Calculations on Sn_{Sc} (site 1 of 3) in YSc3O6 (R3, #146) (1 in every 12 substituted) with DFT-PBEsol yield a lattice constant a of 5.515 Å, a lattice constant c of 14.52 Å, a mean distance from the doped site to its 6 nearest neighbours of 2.208 Å and a change in volume per atom of 1.800 %.
Calculations on WSiC2 (P3m1) with DFT-PBE yield a lattice constant a of 3.116 Å and a lattice constant c of 11.14 Å.